crystal  space group  case  theory  remark  result
sodium–zirconium neutral-atom pair in isolation  -  lowest state found, impact parameter b = 0, vs. Ecm  scalar-relativistic r2SCAN  not checked against measurements; r2SCAN's free Zr atom has a configuration that isn't the lowest in CCSD(T)  minimum approach distance at an energy of 1 eV 2.164 Å; minimum approach distance at an energy of 3 eV 1.886 Å; minimum approach distance at an energy of 10 eV 1.558 Å; minimum approach distance at an energy of 30 eV 1.274 Å; minimum approach distance at an energy of 100 eV 0.949 Å
the aqueous cleavage of the Ge-O bond of GeF3-OGe(OH)3 (a cluster model of GeO2) by HF  -  3 further explicit waters, etchant at 1 mol/L, associative path  PBE0-D3(BJ)/SMD//B3LYP-D4  this method missed its lab check  free energy of the pre-reaction complex with respect to the isolated reactants at 25 °C 13.9 kJ mol⁻¹; ΔG of the first intermediate (adduct) vs. separated reactants at 25 °C -37.4 kJ mol⁻¹; free energy of the second transition state (formation of the Ge–O bond) relative to the isolated reactants at 25 °C -18.9 kJ mol⁻¹; relative free energy at 25 °C of the adduct formed as the second intermediate, with the sum of the isolated reactants set to zero -35.4 kJ mol⁻¹; ΔG(INT3, adduct) vs. separated reactants at 25 °C -40.9 kJ mol⁻¹; ΔG(separated reactants → adduct Int4) at 25 °C -30.9 kJ mol⁻¹
bcc Mo(110) / bcc W(110) junction  -  layers bottom-up, max. strain 0.3%, close-packed directions parallel  PBEsol with spin–orbit coupling + Landauer transport  the same calculation in r2SCAN missed its lab check; an idealized interface  specific resistance (resistance × area) 0.365 fΩ m²; average reflection probability R for electrons incident from the lower Mo side 42.2 %; ⟨R⟩ for electrons impinging from the top W lead 8.06 %; Landauer conductance per unit area 0.6889 ×10¹⁵ S/m²
monoclinic HfO₂  No. 14  vacancy-Ti pair (VO–TiHf), charge 0, spin 1, on the O site with 3 Hf at a mean 2.08 Å, about C1 symmetry, nucleus: O with 4 Hf at 2.10 to 2.30 Å, 6.01 Å from the atom with the most spin  r2SCAN on HSE06 geometries  in a test radical the isotropic part was over 25% off the all-electron value  ¹⁷O Fermi contact term -5.79 MHz; anisotropic ¹⁷O hyperfine coupling constant b (A∥ = a + 2b) -0.62 MHz
Cu  Fm-3m  solute Ru on the (100) surface, unreconstructed, with the step along [011], on the vicinal (9 -1 1) surface with terraces 11.4 Å wide, one Ru per 7.6 Å of step, with Ru in place of a top-layer Cu atom at the step's foot  DFT-PBEsol  -  vertical position with respect to the bulk-terminated step edge (positive upward) -1.71 Å; signed horizontal distance from the ideal, unrelaxed step edge (downhill positive) 1.30 Å; minimum Ru-Cu distance 2.50 Å
CH₃N(C)CH₂CH(CH₃)O(ads) → CH₃N(C)CH₂CH(CH₂)O(ads) + H(ads) on the Ni(111) surface  -  -  harmonic transition-state theory on RPBE//rev-vdW-DF2  -  base-10 logarithm of the forward reaction rate constant in s⁻¹ at 200 °C -1.4; base-10 logarithm of the forward reaction rate constant in s⁻¹ at 300 °C 1.0; base-10 logarithm of the forward reaction rate constant in s⁻¹ at 400 °C 2.8; log₁₀(k_−1/s⁻¹), reverse step, per site with θ = 1 for each reacting adsorbate, T = 300 °C 7.3
α-cristobalite SiO₂(101) surface with a single-silanol density of 4.9 nm⁻²  -  reaction O-SiMe3* + HfCl4 → O-HfCl3* + SiMe3Cl (inhibitor's displacement; following O-H* + SiMe3(NMe2) → O-SiMe3* + HNMe2; the grafted Si is bonded to one O of the surface), 1.63 nm² supercell  transition-state theory on RPBE//r2SCAN+rVV10  not checked against measurements  log10 of the rate in s⁻¹ per unoccupied site for gas-phase reactant at 1 Torr crossing the barrier at 100 °C -39.3; log10 of the rate in s⁻¹ per unoccupied site for gas-phase reactant at 1 Torr crossing the barrier at 200 °C -31.2; log10 of the rate in s⁻¹ per unoccupied site for gas-phase reactant at 1 Torr crossing the barrier at 300 °C -25.9; log10 of the rate in s⁻¹ per unoccupied site for gas-phase reactant at 1 Torr crossing the barrier at 400 °C -22.1
single silicon atom adsorbed on the yttrium-terminated (010) face of YSi in the CrB structure  -  bulk-truncated surface, most stable termination  DFT-PBEsol  the same calculation in r2SCAN missed its lab check on pure metals' adatoms; this ideal face wouldn't be stable in equilibrium  activation energy for migration along [001] 1.32 eV; hopping barrier across [001] 2.33 eV
interstitial metal atom, In, in a-SiN:H with hydrogen concentration of 20 at.%  -  charge: +1, configurational average over supercells  PBEsol on r2SCAN geometries  not checked against measurements; the glass is a bond-switching model; the guest binds to a flaw of the glass in some cells  migration energy barrier to a distance of 10 Å, referenced to the lowest site 2.13 eV
transition state in the aqueous cleavage of the Al-O bond of Al(OH)2(H2O)-OAl(OH)2(H2O) (a cluster model of Al2O3) by HBr  -  3 further explicit waters, etchant at 1 mol/L, its parts already together, direct path with no adduct; at this point: Al-Br forms and Al-O breaks  ωB97M-V/SMD//B3LYP-D4  -  Al–O(leaving group) Wiberg bond index 0.09; IAO charge on the central Al atom 1.32 e; IAO partial charge of the leaving oxygen atom -0.94 e; forming-bond Al–Br Wiberg index 0.75
amorphous In-Ga-Zn-O (In:Ga:Zn = 10:1:1)  -  O atom (neighbours In at 2.16 Å (which has 5 O), In at 2.17 Å (4 O), In at 2.20 Å (5 O), In at 2.28 Å (6 O); 2.92 Å from the defect) at an O vacancy (charge +1; the missing O was bonded to 3 In; nearest metals In at 2.0 Å, In at 2.2 Å, In at 2.3 Å, In at 3.1 Å and In at 3.6 Å)  HSE06 on r2SCAN geometries  not checked against measurements; a learned potential made the glass; it may ionize in a larger cell; this form is never the stable one in HSE06  one-third of the trace of the ¹⁷O hyperfine tensor -65.3 MHz; smallest-magnitude principal value of the ¹⁷O hyperfine tensor -56.1 MHz; oxygen-17 principal hyperfine parameter A of intermediate magnitude -56.3 MHz; largest-magnitude principal component of the oxygen-17 hyperfine interaction -83.6 MHz
the reaction Ni(EtCp)* → Ni(cyclo[C(CHCH3)CHCHCHCH])* + H* on Al/Ni-terminated NiAl(110)  -  -  harmonic transition-state theory on r2SCAN+rVV10//rev-vdW-DF2  the same calculation in rev-vdW-DF2 missed its lab check on barriers  base-10 logarithm of the forward reaction rate constant in s⁻¹ at 200 °C 3.3; base-10 logarithm of the forward reaction rate constant in s⁻¹ at 300 °C 5.0; base-10 logarithm of the forward reaction rate constant in s⁻¹ at 400 °C 6.2; log₁₀(k_−1/s⁻¹), reverse step, per site with θ = 1 for each reacting adsorbate, T = 300 °C 9.8